DFT results

Q: What does ωB97X-D3(BJ) give for gaseous BMe2(OSiH3)⁺ (doublet, cation of: dimethyl(siloxy)borane)?
A: The Hirshfeld charge q(B) is 0.35 e, the Hirshfeld charge q of the least positively charged methyl ligand is 0.21 e, the most positive net charge on a single CH3 ligand from Hirshfeld population analysis is 0.25 e, the Hirshfeld charge on the siloxo ligand is 0.19 e, the B Hirshfeld spin population is 0.14 and the minimum Hirshfeld spin population on a single methyl ligand is 0.29.